First-principles data

silanol-terminated SiO₂(101) in the α-cristobalite structure, αOH = 4.9 OH/nm² (single silanols only), reaction O-Si(nPr)(OMe)2* + H → O-Si(OMe)2* + C3H8 (ligand's removal by a hydrogen atom; following O-H* + Si(nPr)(OMe)3 → O-Si(nPr)(OMe)2* + MeOH; the grafted Si is bonded to one O of the surface), surface supercell of 1.63 nm² | ωB97M-V//r2SCAN+rVV10 with a CCSD(T) cluster correction (remark: not checked against measurements) | activation barrier relative to the adsorbed state 1.51 eV | relative energy of the transition state (zero = separated reactants) 1.50 eV | ΔE‡_rev (adsorbed products) 2.06 eV | overall kinetic barrier for reaction and desorption (largest cumulative climb between any state and a later one) 1.51 eV
2×1-reconstructed Si(001), otherwise H-terminated, reaction GeH2* → Ge* + H2(g) (elimination from an adsorbed fragment; the group's H leaves with one of its own H atoms) bridging neighbouring atoms of two dimers in one row (Si and Si), surface supercell of 2.36 nm² | r2SCAN+rVV10 (remark: not checked against measurements) | reaction barrier 1.64 eV | ΔE‡_rev (adsorbed products) 0.99 eV